Simulation summary

Mo2CaO4 (space group Fd-3m); r2SCAN+U; lowest optical phonon frequency ω_opt(Γ) 132 cm⁻¹
chalcopyrite lithium indium telluride (space group I-42d), temperature: 300, mass of: Li, mass: 63.5; Boltzmann equation in r2SCAN+rVV10, with Li's mass set to 63.5; average lattice thermal conductivity at 300 K (BTE, r2SCAN) with the atomic mass of one element changed 3.06 W/mK; r2SCAN Boltzmann-transport lattice thermal conductivity κl along the best-conducting direction at 300 K after mass substitution on one element 3.64 W/mK; smallest principal component of the lattice thermal conductivity tensor at 300 K from the Boltzmann transport equation with r²SCAN and a modified mass for one element 2.78 W/mK; κ_lat anisotropy ratio (max/min) at 300 K from the r2SCAN phonon BTE with mass substitution on a single element 1.31; r2SCAN BTE isotope-pure κph at T = 300 K, averaged over directions, with one element assigned a different mass 3.11 W/mK; mean fractional linewidth ⟨Γ/ω⟩ at T = 300 K from the phonon BTE (r2SCAN, one element assigned a different mass) 1.34 %
Sn2Zn2As3P (space group C2); G0W0 from r2SCAN (with r2SCAN's spin-orbit coupling added); smallest direct bandgap in single-shot GW (G₀W₀) with spin–orbit effects 0.89 eV; calculated G0W0+SOC direct–fundamental gap difference 0.00 eV
triclinic copper metavanadate; Boltzmann equation in r2SCAN+U+rVV10 (remark: without scattering by spins); lattice thermal conductivity along the least conductive direction at 300 K (dispersion-corrected r2SCAN+U) 3.33 W/mK; lattice thermal conductivity anisotropy ratio κ_max/κ_min at 300 K (dispersion-corrected r2SCAN+U) 2.33; orientation-averaged phonon thermal conductivity at 300 K calculated with vdW-corrected r²SCAN+U 5.62 W/mK